Calculations on InSe$_{2}$Ta (#187) with r2SCAN yield a B$_{0}$ of 49 GPa.
Calculations on AgB$_{2}$Ba$_{2}$NaO$_{6}$ (#14) with r2SCAN yield a B$_{0}$ of 55 GPa.
With r2SCAN, we obtain for alumotantite (aluminum tantalate) a B$_{0}$ of 262 GPa.
With r2SCAN+rVV10, we obtain for IrNdTe (#216) a B$_{0}$ of 111 GPa.
With r2SCAN, we obtain for chromium(II) fluoride (#136) a B$_{0}$ of 50 GPa.
Calculations on ScSe$_{2}$ (#62) with r2SCAN yield a B$_{0}$ of 48 GPa.
Calculations on Ag$_{8}$F$_{6}$S (#148) with r2SCAN yield a B$_{0}$ of 72 GPa.
With r2SCAN, we obtain for NaAgGeS3 (Cc) a B$_{0}$ of 41 GPa.
Calculations on CaGeIS (#164) with r2SCAN+rVV10 yield a B$_{0}$ of 27 GPa.
Calculations on Ag2HgSiTe4 (Pmn21) with r2SCAN yield a B$_{0}$ of 43 GPa.
With r2SCAN, we obtain for F$_{5}$O$_{7}$Ta$_{4}$ (#12) a B$_{0}$ of 171 GPa.
Calculations on ZnZr$_{3}$ (#123) with PBEsol yield a B$_{0}$ of 105 GPa.